Ti-site Au in amorphous TiN, mean over sites / RPBE on r2SCAN geometries (remark: not checked against measurements; a learned potential made the glass) / substitutional energy with respect to bulk gold and bulk titanium 3.88 eV
W-site Rh in amorphous WN, mean over sites / PBEsol on r2SCAN geometries (remark: not checked against measurements; a learned potential made the glass) / substitutional energy with respect to bulk rhodium and bulk tungsten 1.05 eV
single B_Al defect 5.3 Å beneath the Al-terminated Al3Ta(110) surface / BEEF-vdW on rescaled rev-vdW-DF2 geometries (remark: the same calculation in rev-vdW-DF2 missed its lab check on pure metals) / substitution energy of B for Al (B referenced to gas-phase BH3 minus 3/2 H2, Al to solid Al) 1.38 eV
substitutional B at a lattice site 0.8 Å below the stepped Ru(10-15) surface / BEEF-vdW on rescaled rev-vdW-DF2 geometries (remark: the same calculation in rev-vdW-DF2 missed its lab check on pure metals) / substitution energy of B for Ru (B referenced to gas-phase BH3 minus 3/2 H2, Ru to solid Ru) -0.27 eV / segregation energy relative to the equivalent site 3.9 Å below the surface (negative if this site is favored) -1.32 eV
ferromagnetic Co(0001) with one Co atom at a depth of 1.9 Å replaced by N, N relaxes off the site / rev-vdW-DF2 (remark: this method missed its lab check on pure metals) / formation energy of substitutional N on the Co site relative to NH3(g) − 3/2 H2(g) and ferromagnetic Co(s) 2.71 eV / segregation energy relative to the equivalent site 4.0 Å below the surface (negative if this site is favored) 0.02 eV
single Sb_Si defect 4.6 Å beneath the Si-terminated NiSi2(111) surface / rev-vdW-DF2 (remark: this method missed its lab check on pure metals) / substitution energy of Sb for Si (Sb referenced to gas-phase SbH3 minus 3/2 H2, Si to solid Si) 0.29 eV
P-doped Ir(111) (one substitutional dopant, site 4.4 Å below the surface) / r2SCAN+rVV10 on rescaled rev-vdW-DF2 geometries (remark: the same calculation in rev-vdW-DF2 missed its lab check on pure metals) / substitution energy of P for Ir (P referenced to gas-phase PH3 minus 3/2 H2, Ir to solid Ir) 1.27 eV
In_Ni defect 2.1 Å beneath the Al/Ni-terminated (110) surface of NiAl / rev-vdW-DF2 (remark: this method missed its lab check on pure metals; metastable, as a structure with a displaced host atom lies over 1 eV lower) / formation energy of substitutional In on the Ni site relative to InH3(g) − 3/2 H2(g) and ferromagnetic Ni(s) 0.54 eV / segregation energy relative to the equivalent site 4.2 Å below the surface (negative if this site is favored) -0.61 eV
single Zr_Al defect in the first atomic layer of IrAl(110) (Al/Ir termination) / r2SCAN+rVV10 on rescaled rev-vdW-DF2 geometries (remark: the same calculation in rev-vdW-DF2 missed its lab check on pure metals) / Zr_Al defect formation energy with chemical potentials from solid Zr and solid Al -0.39 eV / segregation energy relative to the equivalent site 4.4 Å below the surface (negative if this site is favored) -1.25 eV
one Al atom in Pd(111) (substitutional site, top surface layer) / BEEF-vdW on rescaled rev-vdW-DF2 geometries (remark: the same calculation in rev-vdW-DF2 missed its lab check on pure metals) / Al_Pd defect formation energy with chemical potentials from solid Al and solid Pd -2.51 eV / segregation energy relative to the equivalent site 4.5 Å below the surface (negative if this site is favored) 0.22 eV
Ga substituting for one Ti atom at a depth of 4.0 Å in Al-terminated Al3Ti(110) / BEEF-vdW on rescaled rev-vdW-DF2 geometries (remark: the same calculation in rev-vdW-DF2 missed its lab check on pure metals) / substitution energy of Ga for Ti (Ga referenced to gas-phase GaH3 minus 3/2 H2, Ti to solid Ti) 0.49 eV
Cl in place of one Mo atom 2.3 Å below the Mo/Si-terminated tetragonal MoSi2(110) surface, Cl relaxes off the site / BEEF-vdW on rescaled rev-vdW-DF2 geometries (remark: the same calculation in rev-vdW-DF2 missed its lab check on pure metals; a host atom moved far off its site; metastable, as a structure with a displaced host atom lies over 1 eV lower) / energy to replace one molybdenum atom with chlorine, referred to gaseous HCl less half a molecule of H2 and to solid molybdenum 6.88 eV / segregation energy relative to the equivalent site 4.6 Å below the surface (negative if this site is favored) -0.38 eV